First-principles data

crystal	symmetry	case	method	remark	result
4H-carborundum	P63mc	oxygen incorporated on the carbon sublattice (O(C)), quasi-cubic (k) C site, total magnetic moment 1 μB for q = +1 and 0 μB for q = 0, metastable configuration for q = +1	DD-r2SCAN	such values missed their lab check	vertical emission energy for radiative electron capture at charge state +1 0.50 eV; vertical excitation energy from the defect level to the CBM, initial charge state 0 2.52 eV; vertical emission energy for radiative hole capture at charge state 0 0.99 eV; vertical hole photoionization energy of the defect in charge state +1 3.00 eV
*Al(CH3)ClF → *AlClF + *CH3 on the Al-terminated (110) facet of Al3Ti	-	-	optB88-vdW//rev-vdW-DF2	the same calculation in rev-vdW-DF2 missed its lab check; the top lies below the separated reactants or products	forward barrier E_a,fwd, referenced to the adsorbed reactant 0.41 eV; apparent activation energy relative to the gas-phase reactant -1.40 eV
Mo((CH3)3CN)(N(CH3)2)2 adsorbed on Mo(110)	-	-	r2SCAN+rVV10//rev-vdW-DF2	the same calculation in rev-vdW-DF2 missed its lab check	energy of formation from Mo(s), CH4(g), NH3(g) and H2(g) 4.04 eV
amorphous Ga-Zn-O with Ga:Zn = 1:2	-	O atom (bonded to 4 Zn; 3.88 Å from the defect) at interstitial H (charge +1; as a hydroxyl; nearest metals Ga at 2.4 Å, Zn at 2.5 Å, Zn at 2.5 Å, Zn at 2.6 Å and Zn at 2.8 Å)	DFT-r2SCAN	such values missed their lab check; a learned potential made the glass; includes a lasting rearrangement of the glass	¹⁷O quadrupolar coupling constant C_Q -1.92 MHz; asymmetry parameter η of the electric field gradient tensor 0.19
gas-phase dissociative ionization e⁻ + GaF3(thf) → GaF2(thf)⁺ + F + 2 e⁻	-	thf: tetrahydrofuran	ωB97M-V//ωB97X-D3(BJ)	not checked against measurements	thermochemical threshold at 0 K 12.34 eV
splitting of chemisorbed SiClI into adsorbed SiCl and an iodine adatom on Si-terminated NiSi2(111)	-	-	RPBE//rev-vdW-DF2	not checked against measurements	reaction energy for separately adsorbed reactants and products -0.18 eV
aqueous cleavage of the Si-N bond of SiF3-N(SiH3)2 (a cluster model of silicon nitride) by water (helped by NH4⁺)	-	with 3 extra explicit water molecules and 1 M etchant, via an associative route	ωB97M-V/SMD//B3LYP-D4	this method missed its lab check	relative electronic energy of intermediate 3 (adduct, separated reactants as zero) -59.0 kJ/mol; electronic energy of the fourth transition state (Si–N bond breaking) with respect to the isolated reactants -49.8 kJ/mol; electronic energy of the post-reaction complex with respect to the separated reactants -83.9 kJ/mol
underdense amorphous InGaZnO4 of density 5.24 g/cm³	-	O atom (bonded to 1 In, 1 Ga and 1 Zn at 1.86 to 2.13 Å), defect-free, melt-quenched sample 8	HSE06 on r2SCAN geometries	such values missed their lab check; a learned potential made the glass	¹⁷O quadrupolar coupling constant C_Q 3.17 MHz